Computed values

At the ωB97X-D3(BJ) level, gaseous La(iPrCp)2 (name: bis(isopropylcyclopentadienyl)lanthanum) shows a La Hirshfeld charge of 0.46 e, a Hirshfeld charge on each isopropylcyclopentadienyl ligand of -0.23 e, a Hirshfeld Nα − Nβ for the La atom of 0.77 and a Hirshfeld spin population on each isopropylcyclopentadienyl ligand of 0.11.

According to ωB97X-D3(BJ), gaseous LaEtCl2⁻ (doublet, anion of: dichloro(ethyl)lanthanum) has a La Hirshfeld charge of 0.23 e, a total Hirshfeld charge of the C₂H₅ ligand of -0.38 e, a Hirshfeld charge q(Cl) per atom of -0.42 e, a Hirshfeld Nα − Nβ for the La atom of 0.90, a Hirshfeld-integrated spin density on the ethyl moiety of 0.07 and a Hirshfeld spin on each Cl of 0.01.

According to ωB97X-D3(BJ), gaseous LaH(OMe)2 (name: hydridodimethoxolanthanum) has a La Hirshfeld charge of 0.98 e, a Hirshfeld charge q of the H atom bonded only to the central La of -0.30 e and a Hirshfeld charge per OMe ligand of -0.34 e.

According to ωB97X-D3(BJ), gaseous La(SiH3)Cl2⁺ (doublet, cation of: dichloro(silyl)lanthanum) has a La Hirshfeld charge of 1.15 e, a net Hirshfeld charge of the SiH3 fragment of 0.28 e, a Hirshfeld charge q(Cl) per atom of -0.21 e, a Hirshfeld Nα − Nβ for the La atom of 0.24, a Hirshfeld spin population on the SiH₃ ligand of 0.75 and a Hirshfeld spin on each Cl of 0.01.